Pb₂ZnSnS₄ (space group #25) by HSE06 (remark: doubtful: it includes the strain energy of another functional's geometry) => formation energy per atom -0.45 eV per atom